Computed values

r2SCAN+rVV10 gives Y-substituted Pbca HfO<sub>2</sub> (antipolar orthorhombic), Y/(all cations) = 6.25%, compensating O vacancy site fraction = 1.56% (clamped to the polar phase's (001) plane at -2% biaxial strain, in its own lowest orientation, one quasi-random Hf30Y2O63 cell) an effective coordination number of Y of 6.9, a mean bond length of yttrium atoms of 2.284 Å, an effective coordination number of Hf of 6.6, a mean bond length of hafnium atoms of 2.126 Å, an effective coordination number of O of 3.4 and a mean bond length of oxygen atoms of 2.131 Å.